{"formula": "activated complex of the gas-phase reaction in which SiHCl3 silylates Ti(CH3)Cl3 to yield Ti(SiCl3)Cl3 and CH4", "case": "singlet pathway", "xc": "ωB97X-D3(BJ)", "magnitude of the imaginary frequency [cm-1]": 1008, "Ti-H distance (additional bond between the two reactants) [Å]": 1.76, "Ti-H Mayer bond order (additional bond between the two reactants)": 0.31, "total Hirshfeld charge on the first reactant's atoms [e]": 0.00}
{"formula": "transition state for the gas-phase protolysis reaction WBr4I + HI → WBr3I2 + HBr", "case": "doublet pathway", "xc": "ωB97X-D3(BJ)", "magnitude of the imaginary frequency [cm-1]": 562, "total Hirshfeld charge on the first reactant's atoms [e]": -0.04, "net spin population on the first reactant's atoms": 0.97}
{"formula": "the transition state of the gas-phase protolysis Sc(acac)3 + HI → Sc(acac)2I + Hacac", "case": "singlet path, step 2 of 2; Hacac: acetylacetone (enol), acac: acetylacetonate", "xc": "ωB97X-D3(BJ)", "magnitude of the imaginary frequency [cm-1]": 39, "total Hirshfeld charge on the first reactant's atoms [e]": 0.35}
{"formula": "transition state for the gas-phase protolysis reaction NiCl2 + HBr → NiBrCl + HCl", "case": "reaction path with spin multiplicity 3", "xc": "ωB97X-D3(BJ)", "magnitude of the imaginary frequency [cm-1]": 576, "total Hirshfeld charge on the first reactant's atoms [e]": -0.03, "net spin population on the first reactant's atoms": 1.91}
{"formula": "proton-transfer transition state of the gas-phase ligand exchange RhCl(PF3)2 + (CH3)2NNH2 → Rh(CH3N(CH3)NH)(PF3)2 + HCl", "case": "singlet pathway", "xc": "ωB97X-D3(BJ)", "magnitude of the imaginary frequency [cm-1]": 19, "total Hirshfeld charge on the first reactant's atoms [e]": -0.36}
{"formula": "transition state of the gas-phase ligand exchange Co(EtCp)2 + AlH3 → CoH(EtCp) + AlH2(EtCp)", "case": "quartet path, step 1 of 2", "xc": "ωB97X-D3(BJ)", "magnitude of the imaginary frequency [cm-1]": 55, "total Hirshfeld charge on the first reactant's atoms [e]": 0.26, "net spin population on the first reactant's atoms": 2.99}
{"formula": "the transition state of the gas-phase abstraction Ru(CH2CHCHCH2)(PhEt) + Br → Ru(cyclo[C(CHCH3)CHCHCHCHCH])(CH2CHCHCH2) + HBr", "case": "doublet path; PhEt: ethylbenzene", "xc": "ωB97X-D3(BJ)", "magnitude of the imaginary frequency [cm-1]": 534, "total Hirshfeld charge on the first reactant's atoms [e]": 0.26, "net spin population on the first reactant's atoms": 0.88}
{"formula": "transition state of the gas-phase protolysis YCp3 + N2H4 → Y(NH2NH)Cp2 + CpH", "case": "singlet pathway", "xc": "ωB97X-D3(BJ)", "magnitude of the imaginary frequency [cm-1]": 1122, "total Hirshfeld charge on the first reactant's atoms [e]": -0.04}
{"formula": "the transition state of the gas-phase protolysis WCl4F + HF → WCl3F2 + HCl", "case": "doublet path", "xc": "ωB97X-D3(BJ)", "magnitude of the imaginary frequency [cm-1]": 623, "total Hirshfeld charge on the first reactant's atoms [e]": 0.05, "net spin population on the first reactant's atoms": 0.97}
{"formula": "first-order saddle point along the gas-phase abstraction path from NiCl2 + GeH3 to NiCl + GeH3Cl", "case": "spin doublet, elementary step 1 of 2", "xc": "ωB97X-D3(BJ)", "magnitude of the imaginary frequency [cm-1]": 66, "Ni-Ge distance (additional bond between the two reactants) [Å]": 2.37, "Ni-Ge Mayer bond order (additional bond between the two reactants)": 0.57, "total Hirshfeld charge on the first reactant's atoms [e]": -0.24, "net spin population on the first reactant's atoms": 1.09}
{"formula": "the transition state of the gas-phase oxidative addition Rh(hfac)(CO) + HCl → RhH(hfac)Cl(CO)", "case": "singlet path, step 2 of 2; hfac: hexafluoroacetylacetonate", "xc": "ωB97X-D3(BJ)", "magnitude of the imaginary frequency [cm-1]": 462, "total Hirshfeld charge on the first reactant's atoms [e]": 0.05}
{"formula": "the transition state of the gas-phase ligand exchange Pt(acac)2 + BCl3 → Pt(acac)Cl + BCl2OC(CH3)(CHC(CH3)(O))", "case": "singlet path, step 2 of 2; acac: acetylacetonate", "xc": "ωB97X-D3(BJ)", "magnitude of the imaginary frequency [cm-1]": 37, "total Hirshfeld charge on the first reactant's atoms [e]": 0.27}
{"formula": "the transition state of the gas-phase protolysis SiCl2(CH3)(N(CH3)2) + HCl → SiCl3N(CH3)2 + CH4", "case": "singlet path", "xc": "ωB97X-D3(BJ)", "magnitude of the imaginary frequency [cm-1]": 485, "Si-H distance (additional bond between the two reactants) [Å]": 1.82, "Si-H Mayer bond order (additional bond between the two reactants)": 0.17, "total Hirshfeld charge on the first reactant's atoms [e]": 0.23}
{"formula": "the transition state of the gas-phase silylation Ir(hfac)(CO)2 + Si2H6 → Ir(SiH3)(CO)2 + SiH3OC(CF3)(CHC(CF3)(O))", "case": "singlet path, step 1 of 2; hfac: hexafluoroacetylacetonate", "xc": "ωB97X-D3(BJ)", "magnitude of the imaginary frequency [cm-1]": 233, "Ir-Si distance (additional bond between the two reactants) [Å]": 2.87, "Ir-Si Mayer bond order (additional bond between the two reactants)": 0.17, "total Hirshfeld charge on the first reactant's atoms [e]": 0.08}
{"formula": "transition state for the gas-phase protolysis reaction NbHF4 + H2 → NbH2F3 + HF", "case": "singlet pathway", "xc": "ωB97X-D3(BJ)", "magnitude of the imaginary frequency [cm-1]": 764, "Nb-H distance (additional bond between the two reactants) [Å]": 2.03, "Nb-H Mayer bond order (additional bond between the two reactants)": 0.20, "total Hirshfeld charge on the first reactant's atoms [e]": -0.04}
{"formula": "second transition state in the aqueous cleavage of the Ga-N bond of Ga(OH)2(H2O)-NHGa(OH)2(H2O) (a cluster model of GaN) by two HF", "case": "3 further explicit waters, etchant at 1 mol/L, its parts already together, a path on which the metal first binds the new group; at this point: Ga-F forms", "xc": "B3LYP-D4/C-PCM", "magnitude of the imaginary frequency [cm-1]": 108, "angle between the forming bond and the bond to the leaving group [degrees]": 84}